We ran r²SCAN+rVV10 on Rb2GeSe3 (P-1) and found that its field gradient Vzz (Ge) is -7.98 ×10²¹ V/m², its field gradient's asymmetry (Ge) is 0.79, its quadrupole coupling size (Ge) is 37.8 MHz and its highest NQR line (Ge) is 5.97 MHz. We ran r²SCAN+U on Sr2CoFeO6 (#139) and found that its shear modulus is 89.1 GPa, its Young's modulus is 221 GPa, its Poisson ratio is 0.24, its density is 5.62 g/cm³, its hydrostatic bulk modulus is 142 GPa and its universal anisotropy index is 0.02. When VNi4Pt4 (#139) is calculated with DFT (r2SCAN), the site moments (V) is -0.38 μB, the site moments (Ni) is 0.63 μB and the site moments (Pt) is 0.16 μB. When Y2Cu3Ga (Fmmm) is calculated with DFT (r2SCAN), the reflectance (450 nm) is 41 %, the reflectance (550 nm) is 70 %, the reflectance (633 nm) is 75 % and the reflectance (650 nm) is 76 %. When K2Be2SnF8 (#166) is calculated with DFT (r2SCAN), the electron mass (in the ab plane) is 1.3 m_e and the electron mass (along c) is 2.2 m_e. We ran r²SCAN+rVV10 on KCeTeBr2 (#63) and found that its band centre from the valence band top (filled shells, Te 5s) is -10.48 eV, its electrons per atom (filled shells, Te 5p) is 4.6, its band centre from the valence band top (filled shells, Te 5p) is -2.00 eV, its electrons per atom (filled shells, Br 4p) is 5.5 and its band centre from the valence band top (filled shells, Br 4p) is -2.86 eV. We ran r²SCAN with spin–orbit coupling on Zr6CrSn2 (#189) and found that its orbital moments (spins along b, Cr) is -0.034 μB and its orbital moments (spins along [210], Cr) is -0.035 μB. We ran r²SCAN+rVV10 on K2Sn(SH)6 (#148) and found that its hole mass (in the ab plane) is 3.0 m_e and its hole mass (along c) is 1.5 m_e.